Calculated properties

According to AM05, WRuIr2O8 (space group Cmm2) has an electronic density of states near the Fermi level (within about 0.4 eV) of 0.491 states/eV per atom. At the HSE06 hybrid DFT level, BaSiS₃ (space group C2/m) (with the lattice vectors of BaSiSe₃) shows a computed direct gap Eg,dir of 4.166 eV and a hole conductivity effective mass (directional harmonic mean) of 1.784 mₑ. According to PBEsol+D3(BJ), CaRb₂F₂I₂ (space group I4/mmm) has an effective mass of electrons of 0.33 mₑ. At the DFT (PBEsol) level, L21 SnPd₂Mn shows an electronic density of states near the Fermi level (within about 0.2 eV) of 0.468 states/eV per atom, a Fermi-surface average of vF of 6.365 10⁵ m/s, a degree of spin polarisation around EF of -19.69 %, a G_Hill of 30.00 GPa, a polycrystalline Young's modulus (Hill) of 84.48 GPa and a C11 of 160.6 GPa. According to DFT (PBEsol), Zn₂LuYP₂O₂ (space group P2/m) has a formation energy of -1.9 eV atom⁻¹. At the SevenNet-0 (machine-learned potential) level, BiCuPdSeS (space group Cmc2₁) (remark: without LO-TO splitting) shows a highest optical phonon frequency at Γ of 242 cm^-1. According to DFT (PBEsol), GaRh₂Fe (space group P4/mmm) has a magnetocrystalline anisotropy energy density (positive for an easy axis) of 0.168 MJ/m³, an orbital magnetic moment μL of the most magnetic species of 0.047 Bohr magnetons and a Hill-averaged Poisson ratio of 0.352. At the MACE-MPA-0 (machine-learned potential) level, Co₂MnTi (space group P4/mmm) shows a C44 of 106.5 GPa, a Hill-averaged Poisson ratio of 0.325, an aggregate compressional wave velocity VP of 6.098 km s⁻¹, a transverse sound velocity vt of the polycrystalline aggregate of 3.106 km s⁻¹ and a Debye temperature from elastic wave velocities of 447.3 K. According to r2SCAN meta-GGA, Fe₆O (space group P3̄1m) has a V/N of 12 Å3/atom. At the optB88-vdW level, Al₈Ni₂Nb (space group Immm) (biaxial ε∥ = +1.5%, (100) plane) (remark: doubtful: the average over energy may be far from the value at the Fermi level itself, and can even change the other way) shows an electronic density of states near the Fermi level (within about 0.4 eV) of 0.317 states/eV per atom. At the EAM (force field) level, CuPt₅ (space group P6̄2m) shows a K0 of 249 GPa. According to HSE06 hybrid DFT, In₃Ti₅ (space group Cmmm) has a V/N of 19 Å3/atom.